Computed values

r²SCAN gives the barium palladium rhenium oxide Ba4PdRe2O12 [C2/m, monoclinic] a 2p orbital population per O atom (occupied states) of 5.0 and a barycentre of the filled part of the O 2p band referenced to the valence band edge Ev of -3.24 eV. r²SCAN predicts that Ca2PtP2 [C2/m] has a 5d orbital population per Pt atom (occupied states) of 9.1, a mean energy of the filled platinum 5d states measured from the Fermi level of -3.93 eV, a 3p orbital population per P atom (occupied states) of 4.3 and a mean energy of the filled phosphorus 3p states measured from the Fermi level of -3.11 eV. r²SCAN gives As2GeNi5 [Immm, orthorhombic] a 3d orbital population per Ni atom (occupied states) of 8.9, a mean energy of the filled nickel 3d states measured from the Fermi level of -2.21 eV, a 4s orbital population per Ge atom (occupied states) of 1.6, a mean energy of the filled germanium 4s states measured from the Fermi level of -9.53 eV, a 4p orbital population per Ge atom (occupied states) of 3.0 and a mean energy of the filled germanium 4p states measured from the Fermi level of -4.38 eV. r²SCAN gives the Sr-Pt-In compound Sr3Pt4In7 [C2/m, monoclinic] a 5d orbital population per Pt atom (occupied states) of 9.2, a mean energy of the filled platinum 5d states measured from the Fermi level of -3.09 eV, a 5s orbital population per In atom (occupied states) of 1.2, a mean energy of the filled indium 5s states measured from the Fermi level of -5.65 eV, a 5p orbital population per In atom (occupied states) of 2.2 and a mean energy of the filled indium 5p states measured from the Fermi level of -2.99 eV. r²SCAN predicts that the calcium iridium gallium germanide Ca3IrGa3Ge2 [P-62m, hexagonal] has a 4s orbital population per Ge atom (occupied states) of 1.5, a mean energy of the filled germanium 4s states measured from the Fermi level of -8.09 eV, a 4p orbital population per Ge atom (occupied states) of 3.5 and a mean energy of the filled germanium 4p states measured from the Fermi level of -1.93 eV. r²SCAN gives the europium bismuth tungsten oxide EuBiW2O9 [Pnma, orthorhombic] a 5d orbital population per Eu atom (occupied states) of 1.1, a barycentre of the filled part of the Eu 5d band referenced to the valence band edge Ev of -3.51 eV, a 4f orbital population per Eu atom (occupied states) of 6.2, a barycentre of the filled part of the Eu 4f band referenced to the valence band edge Ev of -1.18 eV, a 6s orbital population per Bi atom (occupied states) of 1.8 and a barycentre of the filled part of the Bi 6s band referenced to the valence band edge Ev of -7.89 eV. r²SCAN gives SnNb3O6 [P63/mcm] a 5s orbital population per Sn atom (occupied states) of 1.9, a mean energy of the filled tin 5s states measured from the Fermi level of -5.18 eV, a 5p orbital population per Sn atom (occupied states) of 0.8, a mean energy of the filled tin 5p states measured from the Fermi level of -5.15 eV, a 4d orbital population per Nb atom (occupied states) of 3.2 and a mean energy of the filled niobium 4d states measured from the Fermi level of -3.31 eV. r²SCAN+rVV10 predicts that NbP2Se6 [P1, triclinic] has a 4d orbital population per Nb atom (occupied states) of 3.9, a barycentre of the filled part of the Nb 4d band referenced to the valence band edge Ev of -2.91 eV, a 3p orbital population per P atom (occupied states) of 3.0, a 4p orbital population per Se atom (occupied states) of 4.3 and a barycentre of the filled part of the Se 4p band referenced to the valence band edge Ev of -3.03 eV. r²SCAN+rVV10 gives TlSe-type thallium indium disulfide [I4/mcm, tetragonal] a 3p orbital population per S atom (occupied states) of 4.6 and a barycentre of the filled part of the S 3p band referenced to the valence band edge Ev of -2.52 eV. r²SCAN gives the gold gallium germanide Au8Ga2Ge [C2/m, monoclinic] a 5d orbital population per Au atom (occupied states) of 9.7, a mean energy of the filled gold 5d states measured from the Fermi level of -4.62 eV, a 4s orbital population per Ga atom (occupied states) of 1.4, a mean energy of the filled gallium 4s states measured from the Fermi level of -6.54 eV, a 4p orbital population per Ga atom (occupied states) of 2.2 and a mean energy of the filled gallium 4p states measured from the Fermi level of -4.22 eV. r²SCAN predicts that the calcium nickel gallium silicide CaNiGaSi [R3m, rhombohedral] has a 3p orbital population per Si atom (occupied states) of 3.2 and a mean energy of the filled silicon 3p states measured from the Fermi level of -3.48 eV. r²SCAN predicts that the Y-Ag-Bi compound Y6Ag5Bi [Immm, orthorhombic] has a 4d orbital population per Y atom (occupied states) of 2.1, a mean energy of the filled yttrium 4d states measured from the Fermi level of -2.03 eV, a 4d orbital population per Ag atom (occupied states) of 9.7, a mean energy of the filled silver 4d states measured from the Fermi level of -5.20 eV, a 6s orbital population per Bi atom (occupied states) of 1.6 and a mean energy of the filled bismuth 6s states measured from the Fermi level of -11.72 eV.